Calculated properties

## adsorbate-free Cu (111) facet, surface Cu atom (bonded to 9 Cu, and to S of the adsorbate; 0.1 Å above the adsorbate-free surface's top heavy atom) beside intact adsorbed H2S, at a coverage of 1.14/nm²
RPBE ΔSCF on r2SCAN+rVV10 geometries results
binding energy Eb of the copper 2p3/2 level with respect to the Fermi energy after calibration to one experimental line: 932.79 eV
Cu 2p3/2 binding energy shift relative to the substrate peak: -0.02 eV